First-principles data

Q: What does PBEsol give for tetragonal Mg₄In₄Sn (space group I4/mmm)?
A: The DOS near E_F (about ±0.4 eV) is 0.402 states/eV per atom.